HSE06 hybrid DFT gives PdNa2C2 (P-3m1, no. 164) a total magnetic moment per atom of 0.00 Bohr magnetons per atom.

r2SCAN+rVV10 gives GaSCl (Pca2_1, no. 29) a total magnetic moment per atom of 0.00 Bohr magnetons per atom.

r2SCAN+U gives ZnMnGeO4 (Pnma) a total magnetic moment per atom of 0.00 Bohr magnetons per atom.

r2SCAN meta-GGA predicts that LiKO (Cmce, no. 64) has a total magnetic moment per atom of 0.00 Bohr magnetons per atom.

r2SCAN+rVV10 predicts that Sn12SrNa10 (I-43m, no. 217) has a total magnetic moment per atom of 0.00 Bohr magnetons per atom.

r2SCANh predicts that chalcopyrite AlCuTe2 has a total magnetic moment per atom of 0.00 Bohr magnetons per atom.

r2SCAN meta-GGA predicts that AlMnRu2 (Fm-3m, no. 225) has a total magnetic moment per atom of 0.00 Bohr magnetons per atom.

HSE06+D3 predicts that InZnAsTe (R3m, no. 160) has a total magnetic moment per atom of 0.00 Bohr magnetons per atom.